Task: estimate the unimolecular rate theory on ωB97M-V//PBE0-D3(BJ) result for gaseous SiI(CH3)3 (10 Pa in N2 diluent (100 Pa)) (remark: this method missed its lab check on main-group rates; faster routes may be missing).
Answer: log10 of the total one-step unimolecular decomposition rate in s⁻¹ (100 °C) -27.2, log10 of the total one-step unimolecular decomposition rate in s⁻¹ (200 °C) -18.6, log10 of the total one-step unimolecular decomposition rate in s⁻¹ (300 °C) -12.9, log10 of the total one-step unimolecular decomposition rate in s⁻¹ (400 °C) -8.9 and temperature at which the total one-step unimolecular decomposition rate reaches 0.01 s⁻¹ 660 °C

Task: estimate the PBEsol ΔSCF on r2SCAN+rVV10 geometries result for a surface Hf atom (bonded to 6 O, and to F of the adsorbate; 3.1 Å below the adsorbate-free surface's top heavy atom) beside intact adsorbed XeF2 on amorphous HfO2 with 6.7 OH per nm² (coverage 0.84 per nm²) (remark: its lab check passed, but had no case like this; one small patch, and a learned potential made the glass; its calibration, in a metal, may not carry over; at best metastable, as a reacted form is lower; less sure for a transition metal in a compound).
Answer: core-level Hf 4f7/2 binding energy (from the vacuum level of the adsorbate-free surface, calibrated to one measured line) 20.58 eV

Task: estimate the HSE06 (partly with r2SCAN force constants) + T-matrix and Boltzmann transport result for Ti on Zn's site in wurtzite ZnO (P63mc) (charge +2, no free-carrier scattering, averaged over directions) (remark: the same calculation in r2SCAN missed its lab check on dopants that give free carriers; the defect's scattering is probably a little low).
Answer: threshold defect concentration (lowering the lattice thermal conductivity at 300 K by 10%) 3.1e+19 cm⁻³ and threshold defect concentration (lowering the lattice thermal conductivity at 300 K by 50%) 4.7e+20 cm⁻³

Q: What does RPBE on r2SCAN+rVV10 geometries give for In single atom + V_Se(top) in free-standing InSe monolayer (remark: the same calculation in r2SCAN+rVV10 missed its lab check)?
A: The binding energy (at its deepest site, against the free atom, positive if bound) is 1.43 eV, the energy relative to the free atom (at the transition state for passing through) is 0.53 eV, the energy relative to an adatom on the pristine sheet (at its deepest site) is -0.67 eV and the energy relative to an adatom on the pristine sheet (at the transition state for passing through) is 1.28 eV.

Task: estimate the TASK result for H interstitial near the amorphous HfO2/amorphous InGaZnO4 interface (depth of 5.4 Å in amorphous InGaZnO4 from interface 2, 1 O neighbor(s) in charge state +1, 1 O neighbor(s) in charge state -1) (remark: one site in one model; a metastable level in HSE06; the H stays a proton, with its electrons on the stack's own atoms; the same calculation in HSE06 missed its lab check).
Answer: transition level above valence band of amorphous InGaZnO4 (0/-1) 1.40 eV

Task: estimate the r2SCAN on r2SCAN+rVV10 geometries result for an unsupported 4-cation-layer Hf0.5Zr0.5O2 (001) slab cleaved from the tetragonal P42/nmc phase (indexed with a = 3.6 Å, b = 3.6 Å, c = 5.2 Å, Hf and Zr on alternating planes, each surface with 2 × (2 F in place of one O) per 26 Å²) (remark: not checked against measurements; the film left that phase as it relaxed, and what it became depends on the search).
Answer: excess energy per surface area (mean of both faces, relative to the crystal and free HF and H2O at 0 K) -1.437 J/m², energy relative to the bulk monoclinic (P21/c) phase and free HF and H2O at 0 K -461.2 meV per cation, energy change from the bare film (per O replaced by 2 F, taking up HF and giving off H2O, negative if favorable) -2.279 eV and magnitude of the difference between its faces' vacuum levels 0.00 eV

Task: estimate the transition-state theory on rev-vdW-DF2//r2SCAN+rVV10 result for the reaction HfCl4 → HfCl3* + Cl* at a full inhibitor layer of 2,2,6,6-tetramethyl-3,5-heptanedione (enol) (bound by Hthd → C11H19O2* + ½ H2; 1.3 per nm²) on bare W(110) surface (in-plane cell area 1.48 nm², pressure of the gas 10 Pa) (remark: not checked against measurements; from a constrained structure, not a true saddle; the top may be a constrained point on the way into the layer; with estimated vibrations).
Answer: log10 of the net rate per site in s⁻¹, ignoring competing reactions (150 °C) -6.1, log10 of the net rate per site in s⁻¹, ignoring competing reactions (250 °C) -5.1 and log10 of the net rate per site in s⁻¹, ignoring competing reactions (350 °C) -5.6

Task: estimate the RPBE at r2SCAN's lattice result for N in an interstitial position in Si (charge state +1, C_2v symmetry).
Answer: bond length N-Si (the shortest at the defect, 64-site cell, one k-point) 1.712 Å

Q: What does DFT-r2SCAN give for fluorine substituting for oxygen in amorphous InGaZnO4 with a low density of 5.24 g/cm³ (averaged across sites) (remark: a learned potential made the glass; not checked against measurements; some of its traps are shallow in r2SCAN, and may ionise in a larger cell)?
A: The transition level below conduction band (+1/-1) is -0.65 eV.

Task: estimate the DFT-r2SCAN result for Sc-doped wurtzite AlN with Sc on 8.33% of cation sites ((0001) layer under equibiaxial strain of -1%, one Al44Sc4N48 special quasi-random cell, domain-wall-free polarity inversion through the h-BN-like layered structure).
Answer: spontaneous polarization (half the charge switched along c) 134.3 μC/cm²

Task: estimate the DFT-r2SCAN result for InP (F-43m) ((111)[11-2] shear superimposed on a constant hydrostatic tensile stress of 2 GPa, other stress components relaxed, stress and strain relative to the hydrostatic state).
Answer: shortest In-P distance (among the unstrained crystal's neighbours, at the highest stress) 2.56 Å and longest In-P distance (among the unstrained crystal's neighbours, at the highest stress) 2.68 Å

Q: What does transition-state theory on optB88-vdW//r2SCAN+rVV10 give for the reaction O-[C3H9Si]* + SiH(NMe2)3 → O-SiH(NMe2)2* + [C3H9Si]NMe2 (SiH(NMe2)3 = tris(dimethylamino)silane) at a full inhibitor layer of (dimethylamino)trimethylsilane (bound by SiMe3(NMe2) + H* → SiC3H9* + C2H7N; 2.8 per nm²), less one molecule per cell, on amorphous SiO2 with 4.1 OH/nm² (in-plane cell area 1.45 nm², pressure of the gas 10 Pa) (remark: not checked against measurements; one patch of a glass that a learned potential made; the slab has a lower form; with estimated vibrations)?
A: The log10 of the rate constant of the reaction from the adsorbed state in s⁻¹ (250 °C) is -13.0.

Q: What does scalar-relativistic r2SCAN give for the Y–Pd pair (neutral atoms, isolated) (most stable electronic state found)?
A: The energy of the next electron configuration found above the lowest (2.2 Å apart) is 0.43 eV.

Q: What does ωB97X-D3(BJ) give for gaseous Cu(CNMe)⁻ (singlet, in loosely held pieces, anion of: (methyl isocyanide)copper)?
A: The Hirshfeld charge on the Cu atom is -0.84 e.

Q: What does HISS give for one extra H2O molecule (intact or dissociated into two OH groups) in amorphous In-Ga-Zn-O (In:Ga:Zn = 2:3:1) (at a site beside a void where it rests at charge 0 as two hydroxyls, with O bonded to In at 2.09 Å, In at 2.21 Å, and O bonded to Zn at 1.94 Å, In at 2.14 Å) (remark: a learned potential made the glass; not checked against measurements, and a related check on crystals missed; one site in one model)?
A: The energy as two hydroxyls less that as the whole molecule is -0.79 eV.

Q: What does DFT-r2SCAN give for an In atom (bonded to 5 O and 1 H; to 6 O without the defect; 2.31 Å from the defect) at an O vacancy holding one H (charge +1; as H on metal; the missing O was bonded to 3 In and 1 Zn; nearest metals In at 2.0 Å, Zn at 2.5 Å, In at 2.6 Å, In at 2.8 Å and In at 3.0 Å) in amorphous oxide of In and Zn in the atomic ratio 5:1 (remark: not checked against measurements; a learned potential made the glass; without the cell's charged background, about 0.2 eV higher per unit of positive charge; with the core hole its sign may differ)?
A: The initial-state In 1s binding-energy shift (relative to its element's mean in the defect-free film) is 0.17 eV and the initial-state In 1s binding-energy shift (relative to the same atom without the defect) is 0.16 eV.